Crystal & Space group & System & experiment & Method & Remark & Result \\
\hline
HfPd3 & Pm-3m & neutral Pd-on-Hf antisite, 32-atom cell, Hf-rich & - & rev-vdW-DF2 & doubtful: it includes the strain energy of another functional's geometry & formation enthalpy 3.92 eV \\
Co$_{2}$InNb$_{2}$ & P4/mbm & (101) face, 7.0 Å thick film & - & DFT-PBEsol & - & near-Fermi-level density of states (DOS, window half-width ≈ 0.2 eV) 1.044 states/eV per atom \\
Al$_{2}$O$_{6}$PbZr & P$\bar{3}$m1 & (10$\bar{1}$0) face, 11.9 Å thick film & - & DFT-r2SCAN & - & electron affinity (EA) 2.91 eV \\
strontium titanium trioxide & R$\bar{3}$c & - & SrTiO3 (Pm-3m): band gap 3.2 eV (298 K) & DFT-HSE06 & - & computed largest gap near E$_{F}$ 3.387 eV; computed HOMO-LUMO gap 3.387 eV \\
As$_{7}$In$_{8}$Sb & P$\bar{4}$m2 & silicon substitutional on indium (SiIn) (next to 3 As and 1 Sb), substituted fraction x = 1/16 & - & DFT-r2SCAN & - & unit-cell parameter a 8.693 angstrom; unit-cell parameter c 6.148 angstrom; average distance from the dopant site to its 4 nearest neighbors 2.471 angstrom; relative change in mean atomic volume -0.919 % \\
In$_{4}$ScY$_{3}$ & P4/mmm & (110) face, 12.9 Å thick film & - & rMS-RPBEl & - & near-Fermi-level density of states (DOS, window half-width ≈ 0.2 eV) 0.752 states/eV per atom \\
LaRhGa & P63/mmc & (11-20) surface, 8.7 Å film & - & DFT-HSE06 & doubtful: the cells may differ in a second way, such as a distortion that only some of them made, so their differences needn't come from the stated change & workfunction 3.63 eV \\
Ge2Si3C2 & Cm & - & - & r²SCAN+SOC & - & near-Fermi-level density of states (DOS, window half-width ≈ 0.4 eV) 0.131 states/eV per atom \\
Fe$_{4}$InTa & F$\bar{4}$3m & neutral indium on the iron site (InFe), supercell size: 24 atoms & - & DFT-r2SCAN & - & average displacement of first-nearest-neighbor atoms away from the defect site 0.086 angstrom; maximum displacement of a host atom from its unrelaxed position 0.093 angstrom \\
Al$_{2}$GaIn$_{3}$N$_{4}$P$_{2}$ & C2 & - & - & DFT-PBEsol & doubtful: it relaxed to a cell whose proportions differ from the given one's by over 8% & formation energy from the elements -0.29 eV atom⁻¹ \\
RuSe$_{4}$W$_{2}$ & P$\bar{1}$ & (001) face, 13.4 Å thick film & - & DFT-HSE06 & - & surface energy per unit area 0.22 J/m^2 \\
Al$_{6}$FeSi$_{2}$ & P$\bar{6}$2m & (10$\bar{1}$0) face, 5.8 Å thick film & - & DFT (LDA) & - & near-Fermi-level density of states (DOS, window half-width ≈ 0.2 eV) 0.500 states/eV per atom; spin polarisation in the vicinity of the Fermi level -2.24 %; highest spin moment of any atom 0.129 Bohr magnetons \\
Al$_{3}$N$_{8}$Sc$_{5}$ & P4mm & neutral scandium monovacancy (VSc) (site 3 of 4), 32-atom cell, μ$_{i}$ = μ$_{i}$(pure element) & - & DFT-PBEsol & - & formation enthalpy 9.26 eV \\
PbPd$_{2}$Sc$_{2}$ & P4/mbm & - & - & SCAN+rVV10 & doubtful: it includes the strain energy of another functional's geometry & formation energy from the elements -0.91 eV atom⁻¹ \\
HgO$_{2}$Zn & I$\bar{4}$2d & (110) face, 8.8 Å thick film & - & DFT-PBEsol & - & ionization energy 6.10 eV \\
cesium hexafluoroiodate(V) & R$\bar{3}$ & - & - & DFT-r2SCAN & - & unit-cell parameter a 7.996 angstrom; unit-cell parameter c 8.205 angstrom; density 4.099 g/cm³; average nearest-neighbor distance 2.139 angstrom; minimum nearest-neighbour distance 1.998 angstrom \\
CdMgZn4O6 & Cm & - & - & DFT-r2SCAN & - & m$_{h}$* (harmonic average over directions) 0.704 m_e; ΔE$_{mix}$ vs. Cm CdZn$_{5}$O$_{6}$ and Cm CdMg$_{5}$O$_{6}$ -0.751 meV atom⁻¹ \\
MgAu4CuAl2 & R-3m & neutral O interstitial, 32-atom cell & - & HSEsol & - & near-Fermi-level density of states (DOS, window half-width ≈ 0.4 eV) 0.223 states/eV per atom \\
Mg2Si & Pnma & - & - & rev-vdW-DF2 & - & near-Fermi-level density of states (DOS, window half-width ≈ 0.4 eV) 0.218 states/eV per atom \\
In$_{4}$N$_{3}$P & P6$_{3}$mc & - & - & MACE-MPA-0+D3(BJ) (machine-learned potential) & - & average volume per atom 17.6 Å3/atom \\
Al$_{2}$Ga$_{2}$NP$_{3}$ & Cm & (010) face, 7.3 Å thick film & - & DFT (LDA) & doubtful: it includes the strain energy of another functional's geometry & surface energy per unit area 0.91 J/m^2 \\
CuPd$_{2}$Sn & P4/mmm & neutral tin monovacancy (VSn), supercell size: 32 atoms & - & DFT-HSE06 & - & near-Fermi-level density of states (DOS, window half-width ≈ 0.4 eV) 0.318 states/eV per atom \\
RuZn$_{2}$Si(10$\bar{1}$0) slab & P6$_{3}$/mmc, #194 & d$_{slab}$ = 6.9 Å & - & r²SCAN+SOC & doubtful & near-Fermi-level density of states (DOS, window half-width ≈ 0.2 eV) 0.440 states/eV per atom \\
C$_{4}$CrNbTa$_{2}$ & R3m & tin substitutional on niobium (SnNb), substituted fraction x = 1/4 & - & DFT-PBEsol & doubtful: this method may have relaxed the cell to another structure than the given one & near-Fermi-level density of states (DOS, window half-width ≈ 0.4 eV) 0.450 states/eV per atom; spin polarisation in the vicinity of the Fermi level 9.33 %; total spin magnetic moment of the cell 3.328 Bohr magnetons; highest spin moment of any atom 1.404 Bohr magnetons \\
B$_{2}$CaCo$_{2}$N & I4/mmm & (100) face, 3.4 Å thick film & - & PBEsol+SOC & - & near-Fermi-level density of states (DOS, window half-width ≈ 0.2 eV) 0.798 states/eV per atom; highest spin moment of any atom 0.829 Bohr magnetons; maximum magnitude of the site-projected orbital moment 0.067 Bohr magnetons \\
rock-salt NbC & Fm-3m & Ce substituting for Nb, 1 in 16 & - & DFT-r2SCAN & - & unit-cell parameter a 4.524 angstrom; average distance from the dopant site to its 6 nearest neighbors 2.351 angstrom; relative change in mean atomic volume 2.927 % \\
Au$_{2}$In$_{2}$Sn & P2$_{1}$/m & (010) face, 7.1 Å thick film & - & DFT-HSE06 & - & near-Fermi-level density of states (DOS, window half-width ≈ 0.2 eV) 0.473 states/eV per atom \\
Ga$_{2}$Si$_{2}$Sr & P$\bar{3}$m1 & - & - & PET-OMat-S (machine-learned potential) & - & bulk modulus B 49 GPa \\
As$_{4}$CaSb$_{4}$Sr$_{15}$ & Imm2 & - & - & rev-vdW-DF2 & - & near-Fermi-level density of states (DOS, window half-width ≈ 0.4 eV) 0.503 states/eV per atom \\
HgI$_{2}$Mg & R$\bar{3}$m & (11$\bar{2}$0) face, 10.2 Å thick film & - & AM05 & doubtful: it includes the strain energy of another functional's geometry & surface energy per unit area 0.12 J/m^2 \\
Sc4InGa3N8 & P3m1 & neutral N vacancy (site 7 of 8), 48-atom cell & - & DFT-PBEsol & doubtful: the moment doesn't fit the electron count, so bands are partly filled on this k-mesh & total spin magnetic moment of the cell 0.875 Bohr magnetons; highest spin moment of any atom 0.060 Bohr magnetons \\
Cd$_{8}$S$_{3}$SeTe$_{4}$ & Pm & - & - & DFT-r2SCAN & - & computed bandgap energy 0.44 eV \\